Calculated properties

beta-Si3N4 in P63/m, vacancy of N next to a vacancy of Si, on the N site with 3 Si neighbours at a mean 1.73 Å, net spin 1 μB at charge 0 and 0 μB at charge -1, in a metastable form at charge -1 | HISS | configuration-coordinate difference ΔQ between the q = 0 and q = -1 equilibrium geometries: 1.33 amu^½ Å | max. atomic displacement, 0/-1: 0.14 Å
polar orthorhombic HfO₂ in Pca2₁, Ta_Hf defect, M_tot = 2 μ_B at q = -1, M_tot = 1 μ_B at q = -2 | HSE06 (remark: one charge is never the lowest (negative U)) | configuration-coordinate difference ΔQ between the q = -1 and q = -2 equilibrium geometries: 8.93 amu^½ Å | max. atomic displacement, -1/-2: 0.57 Å
4H-SiC in P6₃mc, Ag_Si defect, Si_h site, net magnetic moment 1 μB at q = -2 and 0 μB at q = -3, not the lowest-energy form but a metastable one at q = -3 | HISS | configuration-coordinate difference ΔQ between the q = -2 and q = -3 equilibrium geometries: 0.64 amu^½ Å | max. atomic displacement, -2/-3: 0.05 Å
wurtzite GaN in P63mc, interstitial Ti, net spin 0 μB at charge +4 and 1 μB at charge +3 | DD-r2SCAN (remark: an unsure charge correction) | configuration-coordinate difference ΔQ between the q = +4 and q = +3 equilibrium geometries: 1.87 amu^½ Å | max. atomic displacement, +4/+3: 0.16 Å